Simulation summary

compound; case; functional; remark; E_a(from adsorbed state, 250 °C) in the Arrhenius rate law [eV]; log10(k/s⁻¹) from the adsorbed state at 250 °C; lg of the reactive collision probability at the surface at 250 °C
monoclinic HfO₂(001) (aminated, bridging NH₂: 3.8 nm⁻², bridging OH: 3.8 nm⁻²); reaction O-H* + MoOCl4 → O-MoOCl3* + HCl, 1.06 nm² supercell, gas pressure 10 Pa; transition-state theory on HSE06-D3(BJ)//r2SCAN+rVV10; "r2SCAN+rVV10 missed its lab check on sticking probabilities; a higher saddle may lie on the way; an unconfirmed saddle; from a constrained structure, not a true saddle; the slab has a lower form; with estimated vibrations"; 0.29; 10.0; 0.0